According to r2SCAN+rVV10, the reaction [C2H3O2]* + HfCl4 → Cl* + [C2H3O2]HfCl3* at a full inhibitor layer of acetic acid (bound by AcOH → C2H3O2* + ½ H2; 6.7 per nm²) on clean (111) facet of Cu (simulation cell cross-section 1.48 nm²) has a QTAIM charge of the reacting Cu atom at the transition state of 0.17 e, a QTAIM charge of the reacting O atom at the transition state of -1.24 e, a QTAIM charge of the reacting Hf atom at the transition state of 2.52 e and a QTAIM charge of the reacting Cl atom at the transition state of -0.65 e.